[GGA-PBEsol] Mo5 Ti3 (Cmmm, #65): density of states N(E) averaged over approximately EF ± 0.2 eV = 1.288 states/eV per atom